Simulation summary

When Bi₄AsTe₄Br in C2/m, monoclinic is calculated with PBE+D3 (remark: doubtful: it includes the strain energy of another functional's geometry), the formation energy is -0.23 eV per atom.

When FeCo₄ in C2/m, monoclinic is calculated with PBE (remark: doubtful: it includes the strain energy of another functional's geometry), the formation energy is 0.02 eV per atom.

We ran PBEsol on NbSbO₅ in Cc, monoclinic (remark: doubtful: it includes the strain energy of another functional's geometry) and found that its formation energy is -2.05 eV per atom.

When Nb₈Ni₂SnSi in P422, tetragonal is calculated with SevenNet-0 (machine-learned potential), the formation energy is -0.19 eV per atom.

When CdBiS₂Br in C2/m, monoclinic is calculated with PET-MAD-S 1.6 (machine-learned potential), the formation energy is -0.78 eV per atom.

We ran RPBE on hexagonal ReB₂ (remark: doubtful: it includes the strain energy of another functional's geometry) and found that its formation energy is -0.41 eV per atom.

When Mg₃Sc in Pm3̄m, cubic is calculated with PBEsol, the formation energy is -0.03 eV per atom.

We ran MACE-MPA-0 (machine-learned potential) on Ti4S4TeSe3 in P3m1 (remark: doubtful: it includes the strain energy of another functional's geometry) and found that its formation energy is -1.13 eV per atom.